Task: estimate the r²SCAN+D3(BJ) result for C1 O2 (I-4m2, tetragonal) (remark: doubtful: it includes the strain energy of another functional's geometry).
Answer: formation energy -1.00 eV per atom

Task: estimate the PET-OMat-S (machine-learned potential) result for Ge1 N4 Sn2 (P2_1/m, monoclinic) (remark: without LO-TO splitting).
Answer: highest zone-center phonon frequency 807 cm⁻¹

Task: estimate the rigid-ion Morse (force field) result for BaSrZrSnO6 (Pmmm).
Answer: bulk modulus 166 GPa

Task: estimate the AM05 result for S8 Sn3 Zr1 (R-3m, rhombohedral).
Answer: formation energy -0.60 eV per atom

Task: estimate the r²SCAN+rVV10 result for Pb4SSe3 (Pmm2).
Answer: lattice constant a 4.309 Å, lattice constant b 12.22 Å, lattice constant c 4.319 Å, density 8.015 g/cm³ and mean distance to the nearest neighbour 3.002 Å

Q: What does SevenNet-0 (machine-learned potential) give for Ba3Cu3SiGe2 (R32) (remark: without LO-TO splitting)?
A: The highest zone-center phonon frequency is 219 cm⁻¹.

Q: What does DFT (PBEsol) give for C1 Si1 Ti2 (R-3m, rhombohedral) (ε_biax = +1.6% in the (0001) plane, all other strains zero)?
A: The mean distance to the nearest neighbour is 2.270 Å, the shortest distance from Si to its first shell of neighbours is 2.720 Å and the longest distance from Si to its first shell of neighbours is 3.075 Å.

Task: estimate the DFT (PBE) result for Al3PAs2 (P3m1).
Answer: lattice constant a 4.002 Å, lattice constant c 9.804 Å, density 3.196 g/cm³ and mean distance to the nearest neighbour 2.433 Å

Q: What does rSCAN give for β′-NbRu?
A: The density of states within about 0.2 eV of the Fermi level is 1.140 states/eV per atom and the mean Fermi velocity is 4.741 10⁵ m/s.

Q: What does r2SCAN meta-GGA give for C2 Si1 V1 (P3m1, trigonal) (lattice parameters set to WSiC2 values)?
A: The density of states within about 0.2 eV of the Fermi level is 0.279 states/eV per atom.

Q: What does DFT (PBEsol) give for Bi1 Hf2 K1 O6 (Pmm2, orthorhombic) (-1.5% uniaxial strain parallel to [100]) (remark: doubtful)?
A: The hole mass (harmonic mean over directions) is 1.671 m_e.

Q: What does DFT (PBEsol) give for C1 Ca4 Cl4 (I4/mmm, tetragonal) (remark: doubtful)?
A: The hole mass (harmonic mean over directions) is 0.417 m_e.